Simulation summary

optPBE-vdW predicts that rhombohedral LuAlH6 (space group R-3m) (at 6 GPa) (remark: doubtful) has a harmonic average of the effective mass of holes over crystal directions of 0.454 m_e.
DFT-r2SCAN predicts that orthorhombic KTlInF7 (space group Imma) (Imm2 order with 0% unlike pairs) (remark: doubtful) has a harmonic average of the effective mass of holes over crystal directions of 4.557 m_e.